| Crystal | Space group | Case | Functional | Remark | Result |
|---|---|---|---|---|---|
| wurtzite AlN | P63mc | Zr on Al's site next to Zr on Al's site, charge -1, spin 1/2, about Cs symmetry, nucleus: Al with 4 N at 1.88 to 1.90 Å, 5.4 Å from the atom with the most spin, mean of 2 alike | r2SCAN on HSE06 geometries | - | ²⁷Al nuclear quadrupole coupling constant (NQCC) 1.72 MHz; net spin within the atom's Voronoi cell 0.002 electrons |
| amorphous In-Ga-Zn oxide (In:Ga:Zn = 3:2:1) | - | O atom (bonded to 2 In and 2 Ga at 1.88 to 2.34 Å), defect-free, quenched sample 7 | r2SCAN meta-GGA | such values missed their lab check; a learned potential made the glass | ¹⁷O quadrupole coupling constant (C_Q) 3.10 MHz; asymmetry parameter of the nuclear quadrupole interaction 0.62 |
| In-Ga-O in the amorphous phase (In:Ga at. ratio 1:5) | - | O atom (neighbours Ga at 1.81 Å (which has 4 O), Ga at 1.89 Å (5 O), Ga at 2.00 Å (4 O); 2.4 Å from the defect) at an O vacancy with one H 4.1 Å away (charge +1; as H on metal; the missing O was bonded to 3 Ga; the metals nearest to the vacant site are Ga at 2.2 Å, Ga at 2.6 Å, Ga at 2.9 Å, Ga at 3.1 Å and Ga at 3.1 Å) | LAK ΔSCF on r2SCAN geometries | not checked against measurements; a learned potential made the glass; without the cell's charged background, about 0.2 eV higher per unit of positive charge | O 1s chemical shift in binding energy, referenced to the average of all O sites in the defect-free film -0.22 eV |
| hydroxyl-covered wurtzite-type ZnO(0001) bearing 5.6 bridge-bonded OH groups per square nanometer | - | surface O atom (bonded to H and 2 Zn; accepting an H bond from O; 0.2 Å above the adsorbate-free surface's top heavy atom) beside intact adsorbed H2O, surface concentration Γ = 0.92 nm⁻² | PBEsol ΔSCF on r2SCAN+rVV10 geometries | the slab has an unscreened polarization field; the slab's own field lowers the top's lines by roughly 0.2 eV against the substrate's; a bond of the surface opens | O 1s core-level binding energy (CLBE, from the surface's pre-adsorption vacuum level, aligned to one measured peak) 534.54 eV; O 1s binding energy shift relative to the substrate peak 1.02 eV |